Calculated properties

* tantalum-doped rutile GeO2 (P42/mnm), 6.25% Ge-site substitution, 2.2×10²¹ cm⁻³, periodic charge-neutral doping, pristine r2SCAN lattice constants: r²SCAN (remark: the same calculation in HSE06 missed its lab check; dopant states pin the Fermi level, so the carrier count is an estimate) spin-orbit-induced relative change in m*_opt of the undoped host at equivalent rigid-band electron doping 0.0 %
* AlSb (space group F-43m) doped with 5.4×10²⁰ cm⁻³ Si occupying 3.12% of the Sb sublattice, periodic impurities in the neutral charge state, lattice vectors from r2SCAN+rVV10 before doping: r²SCAN (remark: the same calculation in HSE06 missed its lab check) relative spin-orbit correction to the hole conductivity mass (host bands held rigid, equal hole density) 23 %
* α-Ga2O3 (R-3c) with a 6.25% Zr fraction on the Ga sublattice (2.6×10²¹ cm⁻³), periodic charge-neutral doping, pristine r2SCAN lattice constants: r²SCAN (remark: the same calculation in HSE06 missed its lab check) spin-orbit-induced relative change in m*_opt of the undoped host at equivalent rigid-band electron doping 0.0 %
* Se-substituted GaAlAs2 (P-4m2, 1.56% of As atoms replaced, dopant density 3.4×10²⁰ cm⁻³), ordered alloy, periodically repeated neutral dopants, lattice constants fixed at the undoped r2SCAN values: r²SCAN (remark: the same calculation in HSE06 missed its lab check) spin-orbit-induced relative change in m*_opt of the undoped host at equivalent rigid-band electron doping 0.0 %
* BP (space group F-43m) doped with 6.7×10²⁰ cm⁻³ Si occupying 1.56% of the B sublattice, periodic charge-neutral doping, pristine r2SCAN lattice constants: r²SCAN (remark: the same calculation in HSE06 missed its lab check) spin-orbit-induced relative change in m*_opt of the undoped host at equivalent rigid-band electron doping 0.0 %
* AlSb (space group F-43m) doped with 2.7×10²⁰ cm⁻³ Mg occupying 1.56% of the Al sublattice, periodic impurities in the neutral charge state, lattice vectors from r2SCAN+rVV10 before doping: r²SCAN (remark: the same calculation in HSE06 missed its lab check) relative spin-orbit correction to the hole conductivity mass (host bands held rigid, equal hole density) 19 %
* anatase TiO2 (I41/amd) with Ta on 3.12% of the Ti sites (9.1×10²⁰ cm⁻³), periodic array of neutral dopants, at the undoped r2SCAN lattice: r²SCAN (remark: the same calculation in HSE06 missed its lab check) spin-orbit-induced relative change in m*_opt of the undoped host at equivalent rigid-band electron doping 0.0 %
* MgZnO2 (Pmc2₁) with 6.25% In substitution for Zn (1.3×10²¹ cm⁻³), ordered alloy, periodically repeated neutral dopants, lattice constants fixed at the undoped r2SCAN values: r²SCAN (remark: the same calculation in HSE06 missed its lab check) spin-orbit-induced relative change in m*_opt of the undoped host at equivalent rigid-band electron doping 0.0 %
* anatase TiO2 (I41/amd) with Sb on 3.12% of the Ti sites (9.1×10²⁰ cm⁻³), periodic array of neutral dopants, at the undoped r2SCAN lattice: r²SCAN (remark: the same calculation in HSE06 missed its lab check) spin-orbit-induced relative change in m*_opt of the undoped host at equivalent rigid-band electron doping 0.0 %
* CdTe (space group F-43m) doped with 2.3×10²⁰ cm⁻³ Cl occupying 1.56% of the Te sublattice, periodic impurities in the neutral charge state, lattice vectors from r2SCAN+rVV10 before doping: r²SCAN (remark: the same calculation in HSE06 missed its lab check) spin-orbit-induced relative change in m*_opt of the undoped host at equivalent rigid-band electron doping 1 %
* α-Ga2O3 (R-3c) doped with Ge on 1.56% of the Ga sites (6.5×10²⁰ cm⁻³), periodic charge-neutral doping, pristine r2SCAN lattice constants: r²SCAN (remark: the same calculation in HSE06 missed its lab check) spin-orbit-induced relative change in m*_opt of the undoped host at equivalent rigid-band electron doping 0.0 %
* AlP (space group F-43m) doped with 3.8×10²⁰ cm⁻³ C occupying 1.56% of the P sublattice, periodic charge-neutral doping, pristine r2SCAN lattice constants: r²SCAN (remark: the same calculation in HSE06 missed its lab check) relative spin-orbit correction to the hole conductivity mass (host bands held rigid, equal hole density) 8 %